DFT results

Task: estimate the r2SCAN+rVV10 result for Sr2ZnO2Cl2 [I4/mmm].
Answer: energy separation between the highest and second-highest valence bands at the VBM k-point 1.60 eV, minimum energy separation to the next conduction band for states near the CBM 0.74 eV, smallest separation ΔE_min to the next band for near-edge hole states 1.55 eV, abs(E_c↑ − E_c↓) 0.00 eV, depth of the highest opposite-spin valence state below the valence band maximum 0.00 eV and average effective mass of the heavier carrier 0.73 m_0

Task: estimate the r2SCAN+rVV10 result for Ba4BiS5 [I4/m].
Answer: formation energy from the elements -1.94 eV atom⁻¹

Task: estimate the r2SCAN+rVV10 result for AgBr5Cl4 [I4/m].
Answer: mass per unit volume 3.66 g/cm³, energy above the convex hull of competing phases 87 meV atom⁻¹ and atomization energy per atom 1.72 eV atom⁻¹

Q: What does r2SCAN give for Mn2AgHg [Fm-3m]?
A: The mass per unit volume is 10.02 g/cm³, the atomization energy per atom is 2.41 eV atom⁻¹ and the DOS at the Fermi level is 0.51 per eV per atom.

Task: estimate the r2SCAN result for ThIn [Cmcm].
Answer: mass per unit volume 9.49 g/cm³, energy above the convex hull of competing phases 24 meV atom⁻¹, atomization energy per atom 4.56 eV atom⁻¹ and DOS at the Fermi level 0.84 per eV per atom

Q: What does r2SCAN+rVV10 give for NbTe2 [Fd-3m]?
A: The formation energy from the elements is -0.43 eV atom⁻¹.

Q: What does PET-OMAD, anharmonic (SCPH) (on a structure that the potential relaxed and DFT didn't) give for cesium germanium iodide [Pm-3m] (temperature: 300)?
A: The static frequency of the softest supercell mode at 300 K from SCPH with an MLIP is -8 cm-1, the static-limit frequency of the lowest-lying mode that doubles the unit cell, from SCPH at 300 K with a machine-learned force field is 9 cm-1, the static SCPH frequency of the lowest zone-center optical mode (when polar) at 300 K using an MLIP is -8 cm-1, the lattice anharmonicity σ from SCPH calculations at 300 K with a machine-learned force field is 0.71, the F_vib(300 K, SCPH, MLIP) is -113.2 meV atom⁻¹ and the SCPH stabilisation temperature with a machine-learned force field is 340 K.

Task: estimate the r2SCAN result for GeSi5P4 [Imm2].
Answer: mass per unit volume 2.44 g/cm³, energy above the convex hull of competing phases 75 meV atom⁻¹ and atomization energy per atom 4.15 eV atom⁻¹